LDA (VWN) run on alpha-PbO2-type magnesium dihydride, initial structure: Pbcn (remark: doubtful: it includes the strain energy of another functional's geometry) finished: E − E_rutile = -2.58 meV atom⁻¹